First-principles data

We ran r2SCAN+rVV10 on a (100)-oriented Ir4Si5 surface (P21/m) and found that its E_surf is 2.37 J m-2.
When a (301)-oriented Na2ZnSnSe4 surface (I-4) is calculated with r²SCAN (remark: perhaps lowered by a distortion), the E_surf is 0.35 J m-2.
We ran r²SCAN on a (111)-oriented Cu2ZnSiTe2S2 surface (Fmm2) (remark: may be polar) and found that its E_surf is 0.58 J m-2.
We ran r²SCAN on the (111) surface of AgVOF4 (P21/c) and found that its E_surf is 0.21 J m-2.
We ran r2SCAN+rVV10 on a (10-17)-oriented InGeTe2 surface (R-3m) and found that its E_surf is 0.39 J m-2.
We ran r²SCAN on a (301)-oriented perovskite LaRhO3 surface (remark: may be polar) and found that its E_surf is 1.60 J m-2.
We ran r²SCAN on the (221) surface of Ca5Ga6O14 (Cmc21) and found that its E_surf is 1.22 J m-2.
When a (110)-oriented CuHg2AlTe4 surface (I-42m) is calculated with r²SCAN, the E_surf is 0.27 J m-2.
When a (103)-oriented Ca4Ga2N surface (I41/amd) is calculated with r²SCAN (remark: perhaps lowered by a distortion), the E_surf is 0.75 J m-2.
When a (111)-oriented pyrite IrO2 surface is calculated with r²SCAN, the E_surf is 1.83 J m-2.
When a (100)-oriented Ba11Sr4LaO16 surface (I4/mmm) is calculated with r²SCAN, the E_surf is 0.40 J m-2.
We ran r²SCAN on a (231)-oriented Nb5Pd4P4 surface (I4/m) and found that its E_surf is 1.73 J m-2.